Simulation summary

MnAu5Cu2 in Pbam, orthorhombic, point defect Au_Cu[0], 32-atom cell, from the pure elements; r²SCAN; formation energy: 0.05 eV
Ca2Pt4Al3Si in P-4m2, tetragonal, point defect Al_Pt[0] (site 1 of 3), 30-atom cell, from the pure elements; r²SCAN; formation energy: 1.75 eV
Ba2CrNbO6 in Fm-3m, neutral Ba vacancy, 40-atom cell, from the pure elements; HSE (remark: not the ground state; doubtful: it includes the strain energy of another functional's geometry); formation energy: 9.75 eV
Mg2La3Ga9 in C2/m, neutral Mg-on-Ga antisite (3-fold site), 28-atom cell, from the pure elements; TM (remark: doubtful: it includes the strain energy of another functional's geometry); formation energy: 0.64 eV
Ta3Nb5P8 in P1, triclinic, point defect Nb_Ta[0] (site 2 of 2), 32-atom cell, from the pure elements; r²SCAN+D3(BJ)-ATM+SOC (remark: doubtful: it includes the strain energy of another functional's geometry); formation energy: -0.18 eV
ZrPd14Sn in P4/mmm, tetragonal, point defect V_Pd[0] (site 4 of 5), 32-atom cell, from the pure elements; HSE (remark: doubtful: it includes the strain energy of another functional's geometry); formation energy: 1.15 eV
LaRuIn5 in P4/mmm, tetragonal, point defect V_Ru[0], 28-atom cell, from the pure elements; PET-OMat-S (machine-learned potential); formation energy: 0.54 eV
pentacopper silicide (Cu5Si) in P-62m, hexagonal, point defect V_Cu[0] (next to 9 Cu and 3 Si), 36-atom cell, Si-rich; GGA-PBEsol; formation energy: 0.85 eV